Computed values

r²SCAN+D4 gives S1 Si1 Te1 (P-1) an atomic volume of 29.7 Å^3/atom.
r²SCAN+rVV10 gives LiMgBeInTe4 (I-4) an atomic volume of 29.9 Å^3/atom.